Q: What does r2SCAN meta-GGA give for AgAuS8V4 (space group Cm) (at 1.5 GPa)?
A: The mean atomic volume is 19 Å³ per atom.

Q: What does v2-sregTM give for BaMnP (space group P4/nmm)?
A: The net spin moment is 0.5 Bohr magnetons per atom.

Q: What does DFT (PBEsol) give for stannite-type Cu2GeTe4Zn (+1.12% shear deformation between [001] and [100])?
A: The E_strained − E_unstrained is 0.366 meV atom⁻¹ and the shear stress component is 0.382 GPa.

Task: estimate the DFT-LDA result for Cr2HfN5Ti2 (space group R3m) (+2.4% biaxial strain parallel to (0001)).
Answer: DOS within ~0.2 eV of E_F 0.420 states/eV per atom, spin polarization around the Fermi energy 10.20 % and maximum spin magnetic moment on a single atom 2.490 Bohr magnetons

Task: estimate the r2SCAN meta-GGA result for Au2CCoMg (space group P4/mmm).
Answer: isotropic aggregate V_S 1.741 km s⁻¹ and Θ_D (elastic) 240.2 K

Q: What does r2SCAN meta-GGA give for Hf3Y4 (space group I4/mmm) (+1% biaxial strain parallel to (001))?
A: The out-of-plane strain normal to (001) is -1.325 %.

Task: estimate the r2SCAN+rVV10 result for Co8Pt (space group I4/mmm) (with the lattice vectors of Co8Ni).
Answer: theoretical electronic band gap 0.0 eV

Q: What does r2SCAN+D3(BJ)-ATM give for Cu2Sn2Y (space group P4/nmm) (+1% biaxial strain parallel to (001))?
A: The mean atomic volume is 20 Å³ per atom.

Task: estimate the r2SCAN meta-GGA result for Ni2Au2Sn3 (space group Amm2) (remark: without LO-TO splitting).
Answer: ω_max(Γ) 206 cm-1

Q: What does r2SCAN-L give for AuAgSn4 (space group Imma) (remark: doubtful: it includes the strain energy of another functional's geometry)?
A: The formation energy from the elements is 0.1 eV atom⁻¹.

Q: What does r2SCAN meta-GGA give for CSZr2 (space group P6_3/mmc) (with the lattice vectors of Nb2SC)?
A: The DOS within ~0.2 eV of E_F is 0.180 states/eV per atom.

Q: What does PET-OMat-S (machine-learned potential) give for Al6CoCu2Ir (space group P3m1)?
A: The compression modulus is 125 GPa.